Computed values

r²SCAN gives Mn3Rh (space group Immm) an absorptive part ε2 of the interband dielectric function averaged from 800 to 2500 nm of 23. r²SCAN gives RaLa2ZnO5 (space group I4/mcm) an electron effective mass mn* (density of states) of 1.2 m_0, a Nc at room temperature of 3.1e+19 cm⁻³, an energy separation to the next conduction band of 0.96 eV, a hole effective mass mp* of 1.5 m_0, a hole DOS effective mass of 2.4 m_0 and a valence band effective density of states Nv at room temperature of 9.3e+19 cm⁻³. r²SCAN predicts that NiCu3Zn2 (space group C2/m) has a 450 nm reflectance of 58 %, a 550 nm reflectance of 66 %, a 633 nm reflectance of 72 % and a 650 nm reflectance of 73 %. r²SCAN gives SrCaMg2Sn2 (space group P3m1) an average QTAIM atomic volume of Sr of 21.3 Å3, an average QTAIM atomic volume of Ca of 15.9 Å3, an average QTAIM atomic volume of Mg of 9.7 Å3 and an average QTAIM atomic volume of Sn of 56.7 Å3. r²SCAN predicts that 99Ru Mössbauer spectroscopy of BaRuGaP (space group P4/nmm) has an isomer shift (IS) at the Ru site relative to Ru metal of -0.36 mm/s, a Ru Mössbauer quadrupole coupling constant e²qQ of 0.47 mm/s, a Ru-site Vzz of 6.01 ×10²¹ V/m² and a Ru quadrupolar asymmetry parameter ηQ of 0.00. r2SCAN+U+rVV10 predicts that Mn(SO4)2 (space group C2/m) has a magnetic moment of 0.00 Bohr magnetons per atom. r²SCAN gives tetragonal spinel LiZnNbO4 a band-gap shift per unit pressure of 8.4 meV/GPa, a calculated volumetric deformation potential of the energy gap of -1.05 eV, a calculated direct band gap deformation potential ∂Eg,dir/∂ln V of -1.54 eV and a bulk modulus of 125 GPa. r2SCAN+rVV10 gives Na2LiInBr4 (space group Cmcm) an electron mass parallel to the a-axis of 0.77 m_0, an electron effective mass along c of 1.1 m_0 and an electron mass parallel to the b-axis of 3.1 m_0. r²SCAN predicts that Ca2NbPt3Si4 (space group P-4m2) has a free-carrier plasma frequency of 3.31 eV, an rms band velocity at the Fermi level of 4.32 ×10⁵ m/s, a product of electrical resistivity ρ and carrier mean free path λ of 21.8 ×10⁻¹⁶ Ω m², an ωp,min of 1.10 eV, a largest principal plasma frequency of 3.98 eV and a product of resistivity and electron mean free path along the most favourable axis of 15.4 ×10⁻¹⁶ Ω m². r²SCAN predicts that CeNiGe2 (space group Cmcm) has a stiffness coefficient c11 of 150 GPa, a stiffness coefficient c12 of 63.7 GPa, a stiffness coefficient c13 of 50.1 GPa, a stiffness coefficient c22 of 170 GPa, a stiffness coefficient c23 of 75.0 GPa and a stiffness coefficient c33 of 177 GPa. r²SCAN gives Y4RuSe3 (space group Cmmm) an electronic DOS at the Fermi energy of 0.53 per eV per atom. r2SCAN+rVV10 predicts that GaSiS3 (space group P-31m) has a bulk modulus divided by modulus of rigidity of 1.94, a P-wave velocity VP of 4.62 km s⁻¹, a shear-wave speed cs of 2.55 km s⁻¹, a mean sound velocity vm of 2.84 km s⁻¹, a characteristic Debye temperature Θ of 312 K and a minimum lattice thermal conductivity κ_min of 0.74 W/(m K).